Calculated properties

## gaseous Nb(iPr)Cl4, name: tetrachloro(isopropyl)niobium
ωB97X-D3(BJ) results
Nb-C distance (center to ligand): 2.138 Å
shortest Nb-Cl distance (center to ligand): 2.257 Å
longest Nb-Cl distance (center to ligand): 2.319 Å
smallest C-Nb-Cl angle: 86 degrees
largest C-Nb-Cl angle: 120 degrees
smallest Cl-Nb-Cl angle: 90 degrees